B3LYP run on SrCd₁₁Zn₁₁BeO₂₄ (P1) finished: volume = 14.2 Å³/atom
DFT-r2SCAN run on Sc₂HfZr₆N₉ (P3̄1m) finished: density = 7.34 g/cm³, energy above competing phases = 11 meV/atom, cohesive energy = 7.11 eV/atom, states at Fermi level = 0.28 per eV per atom
DFT-r2SCAN run on Ba₄Ag₃Si₂₀ (R3c) finished: net moment = 0.00 μB/atom
r2SCAN+rVV10 run on KBaPdTaO₆ (Pnnm), (001) surface plane finished: surface energy = 1.51 J/m2